LDA run on BeO, layered hexagonal, buckling suppressed by constraint, Zn dopant on 33.3% of cation sites, zero pressure, one Be₃₂Zn₁₆O₄₈ SQS (remark: the same calculation in HSE06 missed its lab check) finished: calculated band gap (counting any defect levels) = 3.08 eV
HSE06 on r2SCAN+rVV10 geometries run on wz-AlN:Be,Sn with 25% Be and 25% Sn as percentages of all cation sites, unstressed, one Al₂₄Be₁₂Sn₁₂N₄₈ SQS, uniform polarity inversion across the flat-layer hexagonal state finished: calculated band gap (at the transition state) = 1.60 eV